{"formula": "fluorinated m-HfO2(001) with 7.6 bridging F/nm²", "case": "surface Hf atom (bonded to 4 O and 2 F, and to O of the adsorbate; 0.9 Å below the adsorbate-free surface's top heavy atom) beside intact adsorbed MoO2Cl2, at a coverage of 0.95/nm²", "xc": "r2SCAN ΔSCF on r2SCAN+rVV10 geometries", "remark": "its lab check passed, but had no case like this; one of several forms of this termination; the surface is metastable, as it has a lower form; partly dissociated, with a bond stretched by over 18%; its calibration, in a metal, may not carry over; less sure for a transition metal in a compound", "Hf 4f7/2 core ionization energy (relative to the vacuum level of the surface with no adsorbate, calibrated using one experimental peak) [eV]": 22.65}
{"formula": "(101) surface of α-cristobalite SiO2 with a single-silanol density of 4.9 nm⁻²", "case": "Hf atom (in C7H12HfNO; bonded to O, N and 5 C, and to O of the surface) of the adsorbed product of the step O-Hf(C5H5)(NMe2)2* + H2O → O-Hf(C5H5)(NMe2)(OH)* + HNMe2 (earlier: HfCp(NMe2)3 binds at O-H and loses NMe2 as HNMe2), at a coverage of 0.61/nm²", "xc": "HSE06 ΔSCF on r2SCAN+rVV10 geometries", "remark": "its lab check passed, but had no case like this; its calibration, in a metal, may not carry over; the product may have lower forms; less sure for a transition metal in a compound", "Hf 4f7/2 core ionization energy (relative to the vacuum level of the surface with no adsorbate, calibrated using one experimental peak) [eV]": 21.71}